Crystal & System & Method & Remark & Packing density with the lower energy per molecule (3.46 vs. 4.33) [molecules/nm²] \\
\hline
unfunctionalized NiAl(110) & ordered monolayer of the amine C12H27N (R-NH2 → RNH2*, R = dodecyl) & optB88-vdW on rev-vdW-DF2 geometries & this kind of calculation missed its lab check & 3.46 \\